Simulation summary

the aqueous equilibrium [Mn(NH3)5(H2O)]²⁺ + NH3 ⇌ [Mn(NH3)6]²⁺ + H2O by r²SCAN-D4/SMD//B3LYP-D4 with 12 explicit outer waters (remark: the same calculation in ωB97M-V/SMD missed its lab check; the method's mean absolute error on like measurements is 1.9 log units) → log10 K_assoc at T = 25 °C 1.9